Calculated properties

DFT-LDA gives ordered ZnSe0.5S0.5 (P-4m2) (4 + 4 superlattice) a mh* (harmonic average over directions) of 0.302 m_e. GGA-PBEsol predicts that scheelite-type barium molybdate(VI) has a mh* (harmonic average over directions) of 3.082 m_e. TASK predicts that LuScH2Br4 (P-3m1) (2 + 2 superlattice) has a mh* (harmonic average over directions) of 2.920 m_e. r²SCAN predicts that Rb2K2ZnCdPbSn (Cm) (1 + 1 superlattice) has a mh* (harmonic average over directions) of 0.824 m_e. GGA-PBEsol predicts that ordered Cd0.5Hg0.5CN2 (R-3m) (1 + 1 superlattice) (remark: doubtful) has a mh* (harmonic average over directions) of 0.759 m_e. LDA+U gives Cs2MnCdBr6 (P-6m2) (2 + 2 superlattice) (remark: not the ground state; doubtful) a mh* (harmonic average over directions) of 0.915 m_e. r2SCAN+D3(BJ) gives SnPtSSe3 (Cm) a mh* (harmonic average over directions) of 0.395 m_e. r²SCAN gives ReSSe (F-43m) a mh* (harmonic average over directions) of 0.533 m_e. GGA-PBEsol predicts that disodium metasilicate (Cmc2_1) (remark: doubtful) has a mh* (harmonic average over directions) of 3.199 m_e. r²SCAN gives Ag2ScInS4 (P222_1) (2 + 2 superlattice) (remark: doubtful) a mh* (harmonic average over directions) of 1.996 m_e. r²SCAN gives ordered CuAl0.5Ga0.5Te2 (Pc) (2 + 2 superlattice) a mh* (harmonic average over directions) of 0.228 m_e. GGA-PBEsol predicts that LiLa2AuO2TeS (Pmm2) (1 + 1 superlattice) has a mh* (harmonic average over directions) of 0.405 m_e.